CaCd2C3N6 in C2/m, (010) surface, 5.3 Å film | PBE0@PBE | ionization energy: 6.40 eV
MgSiO3 in C2/m | GGA-PBE | bulk modulus: 120 GPa; vs measured: MgSiO3 (perovskite, Pnma): bulk modulus 247 GPa
CuPt-ordered Ga2AsSb in R3m, (11-20) surface, 8.5 Å film | PBE+D3(BJ) (remark: doubtful: it includes the strain energy of another functional's geometry) | surface energy: 0.66 J/m²
Si3GeC2O4 in C2, sheet, 1 layer | HSE06@PBE | calculated smallest direct gap: 3.653 eV
monoclinic ZrSiO4 in P2, No. 3 | SCAN (remark: doubtful: it includes the strain energy of another functional's geometry) | formation energy: -3.28 eV per atom; vs measured: ZrSiO4 (zircon, I41/amd): formation enthalpy -3.5125 eV/atom (298 K)
rhombohedral PbMgSeTe in R3m, No. 160, Al substitutional on Pb, substitution level 1/7 | LDA (remark: doubtful: it includes the strain energy of another functional's geometry) | substitution energy: 0.66 eV
orthorhombic lead zirconium titanium oxide Pb2ZrTiO6 in Pmm2, No. 25, Sb substitutional on Pb, substitution level 1/8 | r²SCAN (remark: doubtful: it includes the strain energy of another functional's geometry) | substitution energy: 1.91 eV
orthorhombic hafnium oxide HfO2 in Pbca, No. 61, P substitutional on O (4-fold site), substitution level 1/32 | r2SCAN+D3(BJ) (remark: doubtful: it includes the strain energy of another functional's geometry) | substitution energy: 9.58 eV
thortveitite-type In2Ge2O7, (110)-oriented surface, film 5.3 angstroms in thickness | HSE06@PBE | ionization energy: 8.81 eV
cubic thorium boride ThB6 in Pm-3m, No. 221, Zr substitutional on Th, substitution level 1/4 | r²SCAN | density of states within about 0.4 eV of the Fermi level: 0.235 states/eV per atom
SnGe7 in P3m1, neutral Ge vacancy (site 1 of 7), 32-atom cell, Sn-rich | GGA-PBE (remark: doubtful: it includes the strain energy of another functional's geometry) | formation energy: 1.59 eV
tetragonal intermetallic MnFePtCo in P4mm, No. 99, (110)-oriented surface, film 8.2 angstroms in thickness | LDA | work function: 5.11 eV
beta-NaBH4 in P4_2/nmc, No. 137, (001)-oriented surface, film 14.5 angstroms in thickness | HSE06 | ionization energy: 7.72 eV
orthorhombic intermetallic Fe2PtNi in Pmmm, No. 47, (110)-oriented surface, film 4.3 angstroms in thickness | EAM (force field) | surface energy: 2.13 J/m²
NiZrF6 in Fm-3m, Cr substituting for Ni, 1 in 4 | r2SCAN+rVV10 (remark: doubtful: the moment doesn't fit the electron count, so bands are partly filled on this k-mesh) | net spin moment of the cell: 9.419 μB | largest spin moment on one atom: 2.976 μB
cubic lanthanum bismuth antimonide La4BiSb3 in Pm-3m, No. 221, neutral Bi-on-Sb antisite defect, 32 atoms per supercell | r²SCAN | mean outward shift of the defect site's first shell of neighbours: 0.024 Å | largest shift of a host atom: 0.024 Å
monoclinic zirconium titanium oxide ZrTiO4 in P2/c, No. 13, neutral Zr vacancy, relative to the pure elements, supercell of 36 atoms | GGA-PBEsol (remark: doubtful) | formation energy: 14.45 eV
orthorhombic SiP, 2D slab, 1 ML | PBE+D3(BJ) | mean distance to the nearest neighbour: 2.265 Å | height between the outermost atoms: 4.734 Å | lattice constant a: 3.503 Å | lattice constant b: 20.27 Å
monoclinic tantalum niobium phosphide TaNbP2 in Pc, No. 7, (010)-oriented surface, film 14.1 angstroms in thickness | MACE-MPA-0 (machine-learned potential) | surface energy: 2.00 J/m²
CoPdPtNi in Pm | EAM (force field) | shear modulus (Hill average): 59.83 GPa | Young's modulus (Hill average): 163.8 GPa | highest zone-centre vibration of the computed cell: 259.0 cm⁻¹ | energy of mixing from CoPt2Ni and CoPd2Ni in the Cmmm structure: 13.41 meV/atom | Poisson's ratio (Hill average): 0.369 | longitudinal speed of sound in a polycrystal: 4.615 km/s
monoclinic Ga2S3, (010)-oriented surface, film 9.8 angstroms in thickness | GGA-PBE | mean distance to the nearest neighbour: 2.266 Å | distance between the film's outermost nuclei: 9.564 Å | shortest distance between two atoms: 2.196 Å
trigonal intermetallic GaAlBi2 in P3m1, No. 156, (11-20)-oriented surface, film 4.5 angstroms in thickness | PBE+D3 | ionization energy: 4.77 eV
tetragonal potassium iron arsenide KFe2As2 in I4/mmm, No. 139, (101)-oriented surface, film 3.6 angstroms in thickness | GGA-PBEsol | density of states within about 0.2 eV of the Fermi level: 0.632 states/eV per atom | spin polarisation near the Fermi level: -73.89 % | largest spin moment on one atom: 2.070 μB
tetragonal ReNCl4 in I4, No. 79, neutral Cl vacancy, 24 atoms per supercell | r²SCAN | net spin moment of the cell: 1 μB | largest spin moment on one atom: 0.374 μB